Calculated properties

formula & symmetry & case & functional & remark & Voronoi atomic spin population ρ [electrons] \\
\hline
monoclinic HfO2 & P21/c & F on O's site next to Sn on Hf's site, charge 0, spin 1/2, on the O site with 3 Hf at a mean 2.08 Å, about C1 symmetry, nucleus: Sn with 5 O at 2.05 to 2.32 Å and 1 F at 2.34 Å, part of the defect and with the most spin & PBEsol on HSE06 geometries & this charge is never the stable one & 0.366 \\